DFT results

H3PO4-mediated Si–N bond cleavage in the Si(OH)3-NHSi(OH)3 cluster model of SiN_x in water, associative pathway, 3 additional explicit waters, etchant concentration 1 mol/L
functional: ωB97M-V/C-PCM//B3LYP-D4
remark: this method missed its lab check
reactant-complex free energy at 25 °C, referenced to the free reactants: 14.2 kJ mol⁻¹
Gibbs free energy of the first transition state (Si-O bond formation) relative to the separated reactants at 25 °C: 27.7 kJ mol⁻¹
Gibbs free energy of the intermediate (adduct) relative to the separated reactants at 25 °C: 12.5 kJ mol⁻¹
ΔG‡(TS2) with respect to the separated reactants for Si–N bond scission at 25 °C: 35.1 kJ mol⁻¹
G(product complex) − G(separated reactants) at 25 °C: -56.2 kJ mol⁻¹

Si-terminated ZrSi$_{2}$(021) with one Zr atom 1.1 Å below the surface replaced by B, axes c < a < b, B relaxes off the site
functional: BEEF-vdW on rescaled rev-vdW-DF2 geometries
remark: the same calculation in rev-vdW-DF2 missed its lab check on pure metals; metastable, as a structure with a displaced host atom lies over 1 eV lower; reference state: a host atom moved far off its site; reference state: metastable, as the impurity lies lower away from the site
segregation energy E$_{seg}$ with respect to the same type of site at a depth of 4.6 Å (negative if this site is favoured): -1.04 eV

Sn-doped β-Ga$_{2}$O$_{3}$ (C2/m, 1.67% of Ga sites substituted, 6.3×10²⁰ cm⁻³), periodic array of neutral dopants, site beside 6 O, at the undoped r2SCAN lattice, site symmetry m, no spin-orbit coupling
functional: LAK on r2SCAN geometries
remark: not checked against measurements
rigid-band E$_{F}$ − E$_{CBM}$ of the pure host at equal electron concentration: 0.820 eV
density of states at E$_{F}$ with the host bands unperturbed and E$_{F}$ shifted to give the same electron concentration: 1.4e+21 per eV per cm³

SiCl$_{3}$N(C(CH$_{3}$)(NCH$_{3}$))(CH$_{3}$)* → SiCl$_{2}$N(C(CH$_{3}$)(NCH$_{3}$))(CH$_{3}$)* + Cl* on Si-terminated RhSi(011) (MnP-type, b < a < c)
functional: RPBE//rev-vdW-DF2
remark: not checked against measurements; a lower, chelated state may have been missed
reaction energy with each species adsorbed separately: -1.49 eV

bare ruthenium(0001), reaction RuCpEt(CO)2 → Ru(C5H5)Et(CO)* + CO* (RuCpEt(CO)2 = dicarbonyl(cyclopentadienyl)(ethyl)ruthenium) at a full inhibitor layer of (dimethylamino)trimethylsilane (bound by SiMe3(NMe2) → SiC5H14N* + ½ H2; 1.9 per nm²), less one molecule per cell,, 1.57 nm² cell
functional: rev-vdW-DF2//r2SCAN+rVV10
remark: not checked against measurements
saddle-point energy relative to the isolated reactants: -2.26 eV
activation barrier from the adsorbed state: 0.55 eV
shift of the transition-state energy by the inhibitor, inhibited less uninhibited surface, each at its best site: 0.39 eV
ΔE, separated reactants → adsorbed products: -2.77 eV

protonolysis reaction SiHCl$_{3}$(g) + HCl(g) → SiCl$_{4}$(g) + H$_{2}$(g)
functional: r2SCAN-D4//ωB97X-D3(BJ)
remark: the same calculation in ωB97M-V missed its lab check on activation energies
enthalpy of the singlet transition state relative to the separated reactants at 298 K: 154.0 kJ mol⁻¹

breakdown of Mo(CH$_{3}$)Cl already adsorbed on molybdenum (321) into MoCl* and CH$_{3}$*
functional: harmonic transition-state theory on r2SCAN+rVV10//rev-vdW-DF2
remark: the same calculation in rev-vdW-DF2 missed its lab check on barriers
log10 of the forward rate constant in s⁻¹ at 200 °C: 10.9
log10 of the forward rate constant in s⁻¹ at 300 °C: 11.2
log10 of the forward rate constant in s⁻¹ at 400 °C: 11.5
log10 k$_{b}$ (s⁻¹ per site, unit coverages) at 300 °C: 6.8

gas-phase dissociative ionization e⁻ + MeC≡CMe → CH3CC⁺ (rearranged) + CH3 + 2 e⁻, parent molecule: 2-butyne
functional: ωB97M-V//ωB97X-D3(BJ)
thermochemical reaction threshold ΔE(0 K): 13.85 eV

ZnO, N atom occupying an O lattice site
functional: HSE06 hybrid DFT
shortest N–Zn separation, defect charge +1: 2.01 angstrom
off-centre displacement of the N atom at charge +1: 0.04 angstrom
shortest N–Zn separation, defect charge 0: 1.96 angstrom
off-centre displacement of the N atom at charge 0: 0.03 angstrom
shortest N–Zn separation, defect charge -1: 1.91 angstrom
off-centre displacement of the N atom at charge -1: 0.00 angstrom

Al-terminated Al$_{3}$Ti(110) with one Ti atom 4.0 Å below the surface replaced by Sn, Sn relaxes off the site
functional: r2SCAN+rVV10 on rescaled rev-vdW-DF2 geometries
remark: the same calculation in rev-vdW-DF2 missed its lab check on pure metals
formation energy of substitutional Sn on the Ti site (relative to bulk solid α-Sn and Ti): 2.64 eV

La-doped wurtzite AlN with La on 33.3% of cation sites, stress-free, one quasi-random Al32La16N48 cell, single domain
functional: r2SCAN+rVV10
remark: not checked against measurements
e33 piezoelectric coefficient: 1.15 C/m²
e31 piezoelectric coefficient: -0.80 C/m²
e15 piezoelectric coefficient: -0.81 C/m²
e31,f: -1.29 C/m²

H-doped Σ7 (321)[$\bar{1}$11] symmetric tilt grain boundary in fcc Cu, one solute atom per 0.96 nm²
functional: GGA-PBEsol
remark: the same calculation in r2SCAN missed its lab check
solute trapping energy at the most stable trap site relative to an interstitial site in bulk Cu, negative if trapped: -0.15 eV

the reaction Al(acac)* → Al* + acac* on Al/Rh-terminated RhAl(110), acac: acetylacetonate
functional: harmonic transition-state theory on r2SCAN+rVV10//rev-vdW-DF2
remark: the same calculation in rev-vdW-DF2 missed its lab check on barriers; the saddle has no imaginary mode on a rigid slab; the barrier may be too low, as DFT didn't follow the whole path; DFT didn't follow the whole path
log10 of the forward rate constant in s⁻¹ at 200 °C: -14.5
log10 of the forward rate constant in s⁻¹ at 300 °C: -10.0
log10 of the forward rate constant in s⁻¹ at 400 °C: -6.9
log10 k$_{b}$ (s⁻¹ per site, unit coverages) at 300 °C: 4.9

AlN(0001) with 3/4 ML NH$_{2}$ and 1/4 ML NH$_{3}$ on the top-layer Al atoms, reaction Ru(cymene)(chd) → Ru(cymene)* + chd (Ru(cymene)(chd) = (1,3-cyclohexadiene)(p-cymene)ruthenium), 1.00 nm² cell
functional: HSE06-D3(BJ)//r2SCAN+rVV10
remark: r2SCAN+rVV10 missed its lab check on barriers; a lower path may exist; from a constrained structure, not a true saddle; the polar slab has an unscreened field
saddle-point energy relative to the isolated reactants: 2.17 eV

Si, H in an interstitial position next to substitutional Pd, charge 0, spin 1/2, about C1 symmetry, nucleus: Si with 4 Si at 2.34 to 2.36 Å, 5.97 Å from the atom with the most spin
functional: r2SCAN on HSE06 geometries
remark: the isotropic part lacks core polarization
isotropic part of the ²⁹Si hyperfine tensor: -26.5 MHz
²⁹Si anisotropic HFCC A$_{aniso}$ (A∥ = A$_{iso}$ + 2A_aniso): -4.27 MHz

amorphous In-Ga-O with In:Ga = 2:1, O atom (bonded to 3 In and 1 Ga at 1.94 to 2.51 Å), defect-free, quenched sample 1
functional: r2SCAN meta-GGA
remark: such values missed their lab check; a learned potential made the glass
¹⁷O quadrupolar coupling constant C_Q: -2.73 MHz
electric field gradient asymmetry parameter: 0.71

the reaction AlCl* + H* → Al* + HCl* on Al-terminated Al3Ta(110)
functional: RPBE//rev-vdW-DF2
remark: probably too high; only an estimate, as no saddle converged
energy barrier measured from the isolated adsorbed reactants: 1.00 eV

gaseous GaMe2(acac), acac: acetylacetonato
functional: PBE0-D3(BJ)
Ga-C internuclear separation (center-ligand): 1.951 angstrom
Ga-O internuclear separation (center-ligand): 1.956 angstrom
IAO charge on the central Ga: 1.02 e
q(Ga) of the central atom from Bader analysis: 1.56 e

dried amorphous SiO$_{2}$ surface exposing strained Si sites (free OH density 1.4 nm⁻²), reaction Si2H6 → SiH2(SiH3)* + H* (opening one of the surface's Si-O bonds), 1.45 nm² cell, gas at 10 Pa
functional: transition-state theory on HSE06-D3(BJ)//r2SCAN+rVV10
remark: r2SCAN+rVV10 missed its lab check on sticking probabilities; a lower, reacted state exists; one patch of a glass that a learned potential made; the product can fall back, so it assumes a further step that takes 1 s; the slab has a lower form
log10 of the net rate per site in s⁻¹ at 150 °C, ignoring competing reactions: 1.1
log10 of the net rate per site in s⁻¹ at 250 °C, ignoring competing reactions: 0.8
log10 of the net rate per site in s⁻¹ at 350 °C, ignoring competing reactions: 0.5
log10 of the net rate per site in s⁻¹ at 450 °C, ignoring competing reactions: -0.7

bare ($\bar{1}$11) surface of monoclinic HfO$_{2}$, Cl atom (bonded to Hf of the surface) of the adsorbed product of the step HfCl3* → HfCl2* + Cl* (earlier: HfCl4 dissociates at its bond to Cl), coverage 0.76 per nm²
functional: PBEsol ΔSCF on r2SCAN+rVV10 geometries
remark: not checked against measurements; the product may have lower forms
Cl 2p3/2 XPS chemical shift referenced to the Cl atom bonded to Hf in the free HfCl$_{4}$ molecule: -3.31 eV

polar Pca2₁ phase of ZrO$_{2}$ with 9.38 cat.% Ca and compensating vacancies on 4.69% of O sites, stress-free, one quasi-random Zr29Ca3O61 cell, single domain, axis 1 the long one and 3 along the polarization as counted from fluorite
functional: HSE06 hybrid DFT
remark: not checked against measurements; the polar phase is strongly distorted
stiffness coefficient C11: 249 GPa
stiffness coefficient C22: 383 GPa
stiffness coefficient C33: 335 GPa
stiffness coefficient C23: 120 GPa
stiffness coefficient C13: 44 GPa
stiffness coefficient C12: 105 GPa

the gas-phase reaction [Zr(OMe)4]2 → 2 Zr(OMe)4
functional: ωB97M-V//PBE0-D3(BJ)
remark: not checked against measurements
ΔH$_{diss}$ at 298 K: 138.7 kJ mol⁻¹
reaction Gibbs free energy at 298 K and 1 bar: 89 kJ mol⁻¹
reaction Gibbs free energy at 500 K and 1 bar: 55 kJ mol⁻¹
reaction Gibbs free energy at 700 K and 1 bar: 23 kJ mol⁻¹

clean (110) surface of tungsten, O atom (in Cl3MoO; bonded to Mo, and to W of the surface) of the adsorbed product of the step MoOCl4 → MoOCl3* + Cl*, coverage 0.88 per nm²
functional: RPBE ΔSCF on r2SCAN+rVV10 geometries
remark: not checked against measurements; not fully relaxed in its magnetic state; the product may have lower forms
ΔBE(O 1s) vs. O bonded to Mo in MoOCl$_{4}$(g) (adsorbate-free surface work function Φ added): -4.25 eV

Cu at the Ru(0001)/N-terminated wurtzite AlN(000$\bar{1}$) coincidence interface, one solute atom per 0.76 nm², matched at 4:3 surface cells, rotated by 30°, AlN strained by 0.5% and 0.5%
functional: GGA-PBEsol
remark: the same calculation in r2SCAN missed its lab check; an idealized interface, with no sites tried inside the AlN
solute-induced change in the work of separation per solute atom in the Rice-Wang model, solute on the Ru side after fracture (negative = embrittling): -0.30 eV